Computed values

Sc6Ni2Pd [P-3m1]; DFT-r2SCAN; modulus of rigidity (G): 30 GPa; Young's modulus: 80 GPa
Ta3Al [Cmcm]; DFT-r2SCAN; modulus of rigidity (G): 82 GPa; Young's modulus: 215 GPa